Calculated properties

| Formula | System | Method | Remark | O-Hf bond distance [Å] | Surface–adsorbate O–Ta bond length [Å] |
|---|---|---|---|---|---|
| OH-terminated m-HfO2(-111) (terminal OH: 2.3 nm⁻², bridging OH: 2.3 nm⁻²) | surface O atom (bonded to Hf, and to Ta of the adsorbate; 0.2 Å above the adsorbate-free surface's top heavy atom) beside the adsorbed product of the step O-H* + TaCl5 → O-TaCl4* + HCl, θ = 0.76 nm⁻² | r²SCAN+rVV10 | the product may have lower forms | 2.11 | 1.81 |